First-principles data

compound, system, theory, surface-normal KE of Mo (t = 109.72 fs) [eV], surface-normal KE of Mo (t = 137.79 fs) [eV], surface-normal KE of Mo (t = 177.09 fs) [eV], surface-normal KE of Mo (t = 233.23 fs) [eV]
"initially bare Mo(110), then modified (added N: 1.2 per nm²)", "recoil ejection of Mo from the surface, kick along the outward normal to the Mo atom, which has 10 Mo-Mo and 1 Mo-N bonds to the surface and lies 1.10 Å below the highest atom, 0.84 nm² cell at 0 K, one trajectory after a recoil of 9.643 eV", r2SCAN molecular dynamics, 1.81, 1.09, 0.53, 0.35